Compound; Space group; System; Theory; Result
Mo3TiS4Te4; P3m1, trigonal; ε_[11-20] = -1%, uniaxial; r²SCAN+D3(BJ); "a-axis lattice constant 3.383 angstrom; cell length c 26.41 angstrom; density 6.224 g/cm3; average nearest-neighbour interatomic distance 2.540 angstrom; minimum first-shell coordination distance d_min of S 2.366 angstrom; longest S–neighbour distance in the first coordination sphere 2.463 angstrom"
CaCsSbBr6; P312, trigonal; -; r2SCAN; "a-axis lattice constant 7.408 angstrom; cell length c 8.069 angstrom; density 3.353 g/cm3; average nearest-neighbour interatomic distance 2.923 angstrom"
Lu2MgGeO6; R3, rhombohedral; -2.4% equibiaxial strain in (0001); r2SCAN; "a-axis lattice constant 5.201 angstrom; cell length c 13.81 angstrom; density 8.361 g/cm3; average nearest-neighbour interatomic distance 1.952 angstrom; minimum first-shell coordination distance d_min of O 1.864 angstrom; longest O–neighbour distance in the first coordination sphere 2.303 angstrom"
SnSr2O4; Cmce, orthorhombic; -3% equibiaxial strain in (100); HSE06; "a-axis lattice constant 5.859 angstrom; b 12.10 angstrom; cell length c 5.641 angstrom; density 5.945 g/cm3; average nearest-neighbour interatomic distance 2.108 angstrom; minimum first-shell coordination distance d_min of O 2.012 angstrom"